DFT results

the gas-phase reaction Si(CH3)3(OC(CF3)(CHC(CF3)(O))) → Si(CH2)(CH3)(OC(CF3)(CHC(CF3)(O))) + CH4 | rev-vdW-DF2//PBE0-D3(BJ) (remark: the same calculation in ωB97M-V missed its lab check on main-group barriers) | single-step activation enthalpy at 298 K: 304.9 kJ/mol
gas-phase reaction SiH2(NMe2)2 + H2O → SiH(NMe2)2(OH) + H2 | ωB97M-V//PBE0-D3(BJ) (remark: not checked against measurements; the barrier from the reactants' complex may be much higher) | one-step barrier height in enthalpy at 298 K with respect to the free reactants: 117.8 kJ/mol | Gibbs free energy of activation at 298 K and 1 bar (one step, relative to separated reactants): 165 kJ/mol | Gibbs free energy of activation at 500 K and 1 bar (one step, relative to separated reactants): 198 kJ/mol | Gibbs free energy of activation at 700 K and 1 bar (one step, relative to separated reactants): 231 kJ/mol
gas-phase reaction HfCl4 + Si(OH)(OSiH3)3 → Hf(OH)Cl3 + SiCl(OSiH3)3, second reactant: a molecular model of a lone silanol; surface modeled: silica | PW6B95-D3(BJ)//ωB97X-D3(BJ) (remark: not checked against measurements; the saddle lies below the separated products; another of the model's groups binds in the highest saddle, which may lie too low) | H(TS) − H(separated reactants) at 298 K on the singlet (S = 0) surface: -1.8 kJ/mol
gas-phase reaction MoI4 + NH3 → MoI3(NH2) + HI | CCSD(T)//PBE0-D3(BJ) (remark: not checked against measurements; the barrier from the reactants' complex may be much higher) | one-step barrier height in enthalpy at 298 K with respect to the free reactants: 77.4 kJ/mol
homogeneous gas reaction SiH2I2 + CH3 → SiHI2 + CH4 (abstraction route) | PBE0-D3(BJ)//ωB97X-D3(BJ) (remark: the same calculation in ωB97M-V missed its lab check on activation energies) | enthalpy of the doublet transition state relative to the separated reactants at 298 K: 2.4 kJ/mol
homogeneous gas-phase silylation step TaCl5 + Si2Cl6 → Ta(SiCl3)Cl4 + SiCl4 | ωB97M-V//ωB97X-D3(BJ) (remark: not checked against measurements; a far lower saddle may exist) | H(TS) − H(separated reactants) at 298 K on the singlet (S = 0) surface: 167.9 kJ/mol
gas-phase reaction Pb(NEt2)4 → Pb(NHEt)(NEt2)3 + C2H4 | PBE0-D3(BJ) (remark: not checked against measurements) | single-step enthalpy barrier at 298 K: 219.5 kJ/mol | ΔS^‡ for one step at 298 K, 1 bar: 0 J/(mol K)
gas-phase reaction GaCl2(NEtMe) → GaHCl2 + MeN=CHMe | ωB97M-V//PBE0-D3(BJ) (remark: not checked against measurements) | single-step enthalpy barrier at 298 K: 162.1 kJ/mol | single-step Gibbs free energy barrier at 298 K and 1 bar: 166 kJ/mol | single-step Gibbs free energy barrier at 500 K and 1 bar: 168 kJ/mol | single-step Gibbs free energy barrier at 700 K and 1 bar: 169 kJ/mol
gas-phase ligand exchange Ru(CH3)Cp(CO)2 + BH3 → RuHCp(CO)2 + BH2CH3 | PBE0-D3(BJ)//ωB97X-D3(BJ) (remark: not checked against measurements) | H(TS) − H(separated reactants) at 298 K on the singlet (S = 0) surface: 68.8 kJ/mol
gas-phase reaction CH3N(CH3)CH2CHNCH3 → HN(CH3)2 + CH2CHNCH2 | PBE0-D3(BJ) (remark: the same calculation in ωB97M-V missed its lab check on main-group barriers) | single-step activation enthalpy at 298 K: 291.4 kJ/mol | activation entropy ΔS‡ at 298 K, 1 bar, one step: -23 J/(mol K)
gas-phase reaction CH3CH2NHCH3 → CH3NH2 + C2H4 | rev-vdW-DF2//PBE0-D3(BJ) (remark: the same calculation in ωB97M-V missed its lab check on main-group barriers) | single-step activation enthalpy at 298 K: 249.7 kJ/mol
gas-phase reaction WF4 + H2 → WHF3 + HF | r²SCAN-D4//PBE0-D3(BJ) (remark: not checked against measurements; the saddle lies below the separated products; the products need a change of spin; oxidative addition wasn't searched) | one-step barrier height in enthalpy at 298 K with respect to the free reactants: 118.6 kJ/mol
gas-phase reaction Mo(MeCp)(CO)2(NO) + C6H5OH → Mo(OC6H5)(CO)2(NO) + MeCpH, second reactant: a molecular model of a phenolic hydroxyl; surface modeled: an oxidised carbon mask, or a resist; MeCpH: 1-methylcyclopentadiene | r²SCAN-D4//ωB97X-D3(BJ) (remark: not checked against measurements; the saddle lies below the separated products) | H(TS) − H(separated reactants) at 298 K on the singlet (S = 0) surface: 92.3 kJ/mol
gas-phase reaction Ru(C2H5)Cp(CO) + Si(OH)(NH2)3 → RuH(OSi(NH2)3)(C2H5)Cp(CO), second reactant: a molecular model of a silanol on nitride; surface modeled: silicon nitride | r²SCAN-D4//ωB97X-D3(BJ) (remark: not checked against measurements) | H(TS) − H(separated reactants) at 298 K on the singlet (S = 0) surface: 61.4 kJ/mol
the gas-phase reaction SiCl3(CH2CH2CH3) + SiH(OSiH3)3 → SiHCl2(CH2CH2CH3) + SiCl(OSiH3)3, second reactant: a molecular model of a hydride; surface modeled: silica | PBE0-D3(BJ)//ωB97X-D3(BJ) (remark: not checked against measurements) | H(TS) − H(separated reactants) at 298 K on the singlet (S = 0) surface: 154.7 kJ/mol
homogeneous gas reaction AlCl3 + SiCl3 → AlCl2 + SiCl4 (abstraction route) | CCSD(T)//ωB97X-D3(BJ) (remark: the same calculation in ωB97M-V missed its lab check on activation energies) | enthalpy of the doublet transition state relative to the separated reactants at 298 K: 44.0 kJ/mol